* Pa3TeBr7 (space group #156): r2SCAN+rVV10 Pa-projected spin moment magnitude from a calculation with spin-orbit coupling 1.26 Bohr magnetons, total spin moment M_spin with spin–orbit coupling (SOC) 5.84 μB per formula unit
* Ca3Hf2ZrP6 (space group #12): HSE06 calculated Eg 0.0 eV